DFT results

At the r²SCAN+D3(BJ) level, monoclinic V4Se3S5 [Cm] (remark: doubtful: it includes the strain energy of another functional's geometry) shows a ΔH_mix relative to VSe2 (P-3m1) and VS2 (P-3m1) of -0.190 meV/atom.